Calculated properties

TASK run on complex of a Zn vacancy and 2 added H near the a-HfO2/a-InGaZn4O7 interface, d_int = 2.2 Å (in a-InGaZn4O7, from interface #1) (remark: one site in one model; one charge is only metastable; the glass itself may hold the carrier; the passivant doesn't stay bonded at the defect; the defect moves or rebonds away from this site; includes a wider rearrangement of the stack; the same calculation in HSE06 missed its lab check) finished: defect level (+4/+3) above E_V of a-InGaZn4O7 = -0.80 eV
r2SCAN meta-GGA run on oxygen vacancy (V_O) close to the interface between amorphous Al2O3 and amorphous InGaZn4O7, site in the amorphous InGaZn4O7 film, 6.4 Å off interface 1, bonds to 1 gallium, 1 indium and 2 zinc (remark: one site in one model; a metastable level in HSE06; the glass itself may hold the carrier; the same calculation in HSE06 missed its lab check) finished: defect level (+1/0) above E_V of a-InGaZn4O7 = 0.97 eV